Calculated properties

GGA-PBEsol run on cubic TiNbAl4 intermetallic in F-43m, cubic finished: isotropic Poisson ratio (VRH) = 0.202, aggregate compressional wave velocity V_P = 7.750 km/s, v_t (polycrystal) = 4.738 km/s, elastic Debye temperature θ_D = 622.9 K